First-principles data

* lithium gold niobium oxide LiAuNb₂O₆ [R3]: r2SCAN+rVV10 calculated density 7.01 g/cm³, ΔE vs. competing phases 185 meV per atom, cohesive energy Ec 5.89 eV/atom
* TaSeI [P6₃mc]: r2SCAN+rVV10 calculated density 8.80 g/cm³, ΔE vs. competing phases 129 meV per atom, cohesive energy Ec 4.80 eV/atom
* La2CH [R-3m]: r2SCAN calculated density 6.04 g/cm³, ΔE vs. competing phases 27 meV per atom, DOS at EF 0.47 per eV per atom
* Cs2UO2Br4 [C2/m]: r2SCAN calculated density 4.02 g/cm³, ΔE vs. competing phases 13 meV per atom, cohesive energy Ec 4.28 eV/atom
* Li4LaBi3 [P4/mmm]: PBE calculated density 6.50 g/cm³, ΔE vs. competing phases 92 meV per atom, cohesive energy Ec 2.85 eV/atom, DOS at EF 0.18 per eV per atom
* layered perovskite K₂MgF₄: r2SCAN calculated density 2.88 g/cm³, ΔE vs. competing phases -3 meV per atom, cohesive energy Ec 4.39 eV/atom [expt.: density 2.88 g/cm³ (pycnometry)]
* barium indium phosphide BaIn₄P [Cmcm]: r2SCAN calculated density 5.82 g/cm³, ΔE vs. competing phases 165 meV per atom, cohesive energy Ec 2.88 eV/atom, DOS at EF 0.46 per eV per atom
* CaMgSn2P4 [I-4]: r2SCAN calculated density 3.28 g/cm³, ΔE vs. competing phases 112 meV per atom, cohesive energy Ec 3.45 eV/atom
* rubidium bismuth oxide RbBiO₃ [Pm3̄m]: r2SCAN calculated density 7.43 g/cm³, ΔE vs. competing phases 86 meV per atom, cohesive energy Ec 3.49 eV/atom, DOS at EF 0.45 per eV per atom
* CaHg₂Cd₃ intermetallic [P6/mmm]: r2SCAN calculated density 8.82 g/cm³, cohesive energy Ec 1.24 eV/atom, DOS at EF 0.425 per eV per atom
* Y2IrI2 [P-3m1]: r2SCAN+rVV10 calculated density 6.68 g/cm³, ΔE vs. competing phases 70 meV per atom, cohesive energy Ec 5.05 eV/atom, DOS at EF 0.56 per eV per atom
* PbI2 [P-3m1]: LDA calculated density 6.52 g/cm³ [expt.: density 6.2 g/cm³ (300 K)]
* YCoAl₂ intermetallic [Cmcm]: r2SCAN calculated density 4.75 g/cm³, ΔE vs. competing phases 15 meV per atom, cohesive energy Ec 4.50 eV/atom, DOS at EF 0.73 per eV per atom
* sodium beryllium phosphide NaBeP [P4/nmm]: r2SCAN+rVV10 calculated density 2.24 g/cm³, ΔE vs. competing phases 20 meV per atom, cohesive energy Ec 3.43 eV/atom
* Zr₅Os intermetallic [Cmcm]: r2SCAN+rVV10 calculated density 8.25 g/cm³, ΔE vs. competing phases 76 meV per atom, cohesive energy Ec 6.54 eV/atom, DOS at EF 1.13 per eV per atom
* Bi₂Sb₂SI₂ [C2/m]: r2SCAN+D4 calculated density 6.26 g/cm³
* Sr₄Se₃S [R3̄m]: r2SCAN+rVV10 calculated density 4.35 g/cm³, ΔE vs. competing phases 4 meV per atom, cohesive energy Ec 4.78 eV/atom
* calcium yttrium scandium silicide CaY₃ScSi₃ [P3̄1m]: r2SCAN calculated density 3.78 g/cm³, ΔE vs. competing phases 25 meV per atom, cohesive energy Ec 4.79 eV/atom, DOS at EF 0.43 per eV per atom
* AgAlS2 [R-3m]: r2SCAN calculated density 4.20 g/cm³, cohesive energy Ec 3.95 eV/atom [expt.: AgAlS2 (chalcopyrite, I-42d): density 3.94 g/cm³]
* Ra2Bi [I4/mmm]: r2SCAN+rVV10 calculated density 7.48 g/cm³, ΔE vs. competing phases 41 meV per atom, cohesive energy Ec 2.82 eV/atom, DOS at EF 0.43 per eV per atom
* Hf₄C₃F₂ [P3̄m1]: r2SCAN+rVV10 calculated density 11.27 g/cm³, ΔE vs. competing phases 74 meV per atom, cohesive energy Ec 7.59 eV/atom, DOS at EF 0.17 per eV per atom
* silver aluminum oxide Ag₅AlO₂ [P3̄m1]: r2SCAN calculated density 8.79 g/cm³, ΔE vs. competing phases 17 meV per atom, cohesive energy Ec 4.03 eV/atom, DOS at EF 0.15 per eV per atom
* C14 CaAl2 [P63/mmc]: r2SCAN calculated density 2.45 g/cm³, ΔE vs. competing phases 17 meV per atom, cohesive energy Ec 3.43 eV/atom, DOS at EF 0.44 per eV per atom [expt.: CaAl2 (Fd-3m): density 2.405 g/cm³ (X-ray density)]
* Ca4PdN3 [Amm2]: r2SCAN+rVV10 calculated density 3.30 g/cm³, cohesive energy Ec 4.25 eV/atom, DOS at EF 0.153 per eV per atom